{"compound": "BaGe₂Mg₂", "system": "(100)-oriented film, thickness ≈ 9 Å, Al substituted for the outermost Mg", "method": "HSE06 hybrid DFT", "computed band gap [eV]": 0.00}
{"compound": "(11-20) CGaV₂ MAX phase surface", "system": "7.3-Å-thick slab", "method": "r2SCAN meta-GGA", "computed band gap [eV]": 0.00}
{"compound": "Hf3Rh2In3", "space_group": "P31m", "system": "neutral Rh-on-Hf antisite, 48-atom cell, from the pure elements", "method": "r²SCAN-L", "remark": "doubtful: it includes the strain energy of another functional's geometry", "formation energy [eV]": 1.12}
{"compound": "Ba2IrAgN", "space_group": "P4/mmm", "system": "P substituting for N, 1 in 6", "method": "r²SCAN+D3(BJ)-ATM+SOC", "remark": "doubtful: it includes the strain energy of another functional's geometry", "substitution energy [eV]": 0.43}
{"compound": "CrIr", "space_group": "Pmma", "method": "HSE06 hybrid DFT", "DOS near EF (about ±0.2 eV) [states/eV per atom]": 0.632}
{"compound": "CNb₂SSe", "space_group": "P3m1, #156", "system": "isolated sheet, 3 ML", "method": "r²SCAN+D3(BJ)", "cleavage energy [J m⁻²]": 0.60}
{"compound": "ordered Mg₀.₈Zn₀.₂In", "space_group": "P4/mmm, #123", "method": "DFT (PBEsol)", "V/N [Å³ per atom]": 21.9}
{"compound": "(001) Fe₅Hf₆Ni surface", "space_group": "Immm, #71", "system": "6.6-Å-thick slab", "method": "HISS", "remark": "doubtful", "net spin moment [μ_B/atom]": 0.55}
{"compound": "TaS2", "space_group": "R-3m", "system": "In substituting for Ta, 14.3% In", "method": "OFR2", "remark": "doubtful: the cells may differ in a second way, such as a distortion that only some of them made, so their differences needn't come from the stated change", "DOS near EF (about ±0.4 eV) [states/eV per atom]": 0.340}
{"compound": "(110) IrRh₃ surface", "space_group": "Pmmm, #47", "system": "8.8-Å-thick slab", "method": "HSE06 hybrid DFT", "work function [eV]": 5.14}
{"compound": "BiGaSnTe", "space_group": "R3m", "system": "sheet, 1 layer", "method": "HSE06+D3(BJ)", "remark": "doubtful: it includes the strain energy of another functional's geometry", "E_form [eV per atom]": 0.03}
{"compound": "Ca4Al6O13", "space_group": "I-43m", "system": "Sb substituting for Ca, 1 in 8", "method": "PET-OMat-S (machine-learned potential)", "substitution energy [eV]": 5.81}
{"compound": "CaV2O6", "space_group": "C2/c", "system": "(110) surface, 14.0 Å film", "method": "HSE06 hybrid DFT", "computed band gap [eV]": 4.61}
{"compound": "Cd2HgSeTe2", "space_group": "Cmc21", "method": "TM", "CBM effective mass [mₑ]": 0.04}
{"compound": "Ga₈RhSc₂", "space_group": "Cmmm, #65", "system": "neutral Ga vacancy (V_Ga) (site 3 of 3), 33-atom host supercell, chemical potentials taken from the elemental phases", "method": "DFT (PBEsol)", "formation energy [eV]": 1.38}
{"compound": "Hf₂Ti₅Zn₁₀Zr₃", "space_group": "I4mm, #107", "method": "DFT (PBEsol)", "DOS near EF (about ±0.4 eV) [states/eV per atom]": 0.630, "HfZr₄Zn₅–HfTi₄Zn₅ mixing energy (P4/mmm endmembers as reference) [meV atom⁻¹]": 9.698}
{"compound": "TiRh2Ni", "space_group": "P4/mmm", "system": "Cu substituting for Ni, 1 in 8", "method": "r2SCAN meta-GGA", "substitution energy [eV]": 0.22}
{"compound": "F₆K₂NaZn", "space_group": "I4/m, #87", "method": "DFT-LDA", "DOS near EF (about ±0.4 eV) [states/eV per atom]": 0.614}
{"compound": "Ag₂AuCu", "space_group": "P4/mmm, #123", "method": "MACE-MPA-0 (machine-learned potential)", "V/N [Å³ per atom]": 16.6}
{"compound": "ScSnO2", "space_group": "R-3m", "system": "As substituting for Sn, 1 in 7", "method": "r²SCAN+rVV10", "substitution energy [eV]": 0.86}
{"compound": "(100) InPd₂Ti₂ surface", "space_group": "P4/mbm, #127", "system": "14.7-Å-thick slab", "method": "PET-MAD-S 1.6 (machine-learned potential)", "surface formation energy [J m⁻²]": 1.79}
{"compound": "(100) O₈U₃ surface", "space_group": "Cmmm, #65", "system": "10.4-Å-thick slab", "method": "HSE06 hybrid DFT", "largest on-site spin moment [μB]": 0.840}
{"compound": "Mn2Fe2Pd5PtNi6", "space_group": "Fmmm", "method": "PET-OMat-S (machine-learned potential)", "G_VRH [GPa]": 78.28, "polycrystalline Young's modulus (Hill) [GPa]": 202.9, "largest normal-mode wavenumber at the simulation cell's Brillouin-zone center [cm⁻¹]": 258.6, "MnFePt₃Ni₃–MnFePd₃Ni₃ mixing energy (Pmmm endmembers as reference) [meV atom⁻¹]": 3.405, "Hill-averaged Poisson ratio": 0.296, "isotropic aggregate VP [km s⁻¹]": 5.120}
{"compound": "I₄MoOTl", "space_group": "C2, #5", "system": "isolated sheet, 3 ML", "method": "TASK", "remark": "not the ground state", "largest on-site spin moment [μB]": 1.029}
{"compound": "FeGa₂Ni₅", "space_group": "I4/mmm, #139", "method": "DFT (PBEsol)", "a-axis lattice constant [Å]": 3.675, "cell length c [Å]": 13.29, "ρ [g/cc]": 9.042, "mean nearest-neighbour distance [Å]": 2.466, "closest atom–atom distance [Å]": 2.461}
{"compound": "Ca₂Ge₄Ir₃Ni", "space_group": "C222, #21", "system": "Sn replacing Ge (Sn_Ge) (site 1 of 3), substitution level 1/12", "method": "DFT (PBEsol)", "DOS near EF (about ±0.4 eV) [states/eV per atom]": 0.548}
{"compound": "Hg₃S₆Se₂Zn₅", "space_group": "P3m1, #156", "method": "r2SCAN meta-GGA", "a-axis lattice constant [Å]": 3.957, "cell length c [Å]": 26.62}
{"compound": "Cr₂F₁₂NbTa", "space_group": "I4/mmm, #139", "method": "DFT-LDA", "remark": "doubtful: it includes the strain energy of another functional's geometry", "E_form [eV per atom]": -2.82}
{"compound": "(100) AgSe₂Y surface", "space_group": "P-42₁m, #113", "system": "16.6-Å-thick slab", "method": "HSE06 hybrid DFT", "computed direct band gap [eV]": 2.090}
{"compound": "CV₂", "space_group": "P-3m1, #164", "system": "Se replacing C (Se_C), substitution level 1/9", "method": "SCAN+rVV10", "DOS near EF (about ±0.4 eV) [states/eV per atom]": 0.610}
{"compound": "Bi₂MgNi₂Zr", "space_group": "I-42d, #122", "method": "PET-OMat-S (machine-learned potential)", "B0 [GPa]": 89}
{"compound": "AuCuSn₃", "space_group": "P-1, #2", "method": "r2SCAN meta-GGA", "DOS near EF (about ±0.2 eV) [states/eV per atom]": 0.403}